Calculated properties

compound	symmetry	system	method	remark	result
clean (100) surface of TiN	-	reaction CoCp(CO)2 → Co(C5H5)(CO)* + CO* (dissociative adsorption), 1.16 nm² surface cell	r2SCAN+rVV10	-	zero-point correction to the transition-state energy (relative to the separated reactants) -0.05 eV; zero-point correction to the reaction energy (from the separated reactants to the product) -0.03 eV
amorphous In-Ga-Zn oxide (In:Ga:Zn = 3:2:1)	-	In atom (bonded to 6 O; 3.66 Å from the defect) at interstitial H (charge -1; as H on metal; nearest metals In at 1.8 Å, Ga at 2.0 Å, Zn at 2.0 Å, Ga at 2.8 Å and Ga at 3.1 Å)	HSE06 on r2SCAN geometries	such values missed their lab check, which had only other elements; a learned potential made the glass; usually not the lowest form at this charge	quadrupole coupling C_Q of ¹¹⁵In -144 MHz
Si<sub>0.5</sub>Ge<sub>0.5</sub>(100) with OH at each dimer's Si site and H at its Ge site, arranged on alternate sides of the dimer row	-	band of the symmetric C-H stretch of CH3 bonded to Si (3 modes per cell) at the reacting site after the step O-H* + SiMe3(NMe2) → O-SiMe3* + HNMe2, cell area 1.2 nm²	r2SCAN+rVV10	one random arrangement of the alloy; the product may have lower forms	harmonic wavenumber of the band's lowest mode 2990 cm-1; harmonic wavenumber of the band's highest mode 3016 cm-1
HfO<sub>4</sub>Zr	No. 7	Ti–Al complex (Ti<sub>Hf</sub>–Al<sub>Zr</sub>), atomically ordered alloy, global-minimum geometry for each charge state q	DFT-HSE06	the pair may not be bound; not checked against measurements	relaxation volume (charge -3, Fermi level at the valence band top) 2.9 Å³; relaxation volume (charge -3, Fermi level at the conduction band bottom) -2.3 Å³
reaction Al(iPr-amd)(C2H5)* → Al(C2H5)* + iPr-amd* on Al/Cu-terminated η2-CuAl(001) (axes b < c < a)	-	iPr-amd: N,N'-diisopropylacetamidinate	optB88-vdW//rev-vdW-DF2	this method puts whole depositions too far uphill	reaction energy (each species adsorbed separately) 0.41 eV
w-AlN	-	Ge–Ge complex (Ge<sub>Al</sub>–Ge<sub>Al</sub>), charge +1, spin 1/2, about Cs symmetry, nucleus: Al with 4 N at 1.88 to 1.90 Å, 6.23 Å from the atom with the most spin, mean of 2 alike	r2SCAN on HSE06 geometries	this charge is never the stable one	quadrupole coupling eQVzz/h of ²⁷Al 1.82 MHz; net spin on the atom (in its Voronoi cell) 0.003 electrons
hydroxylated (001) surface of anatase TiO<sub>2</sub> with 4.7 terminal OH groups per nm²	-	surface O atom (bonded to Ti; accepting an H bond from N, accepting an H bond from O; 0.2 Å below the adsorbate-free surface's top heavy atom) beside reacted NEt3 (turned into C6H16N (with H from the slab, with no bond to the surface)), at a coverage of 0.78/nm²	r2SCAN on r2SCAN+rVV10 geometries	the real surface's full reconstruction is left out; other products may be lower	Bader charge of O (ground state) -1.09 e; Bader charge of O (with the core hole, counting its charge) -0.69 e
Ga_i in amorphous Al<sub>3</sub>O<sub>3</sub>N	-	total cell charge 0, mean over cells of the lowest-energy site	DFT-r2SCAN	not checked against measurements; a learned potential made the glass; charge or spin leaves the guest in some cells	solution energy (against bulk Ga) 2.92 eV; solution energy (against a free Ga atom) 0.09 eV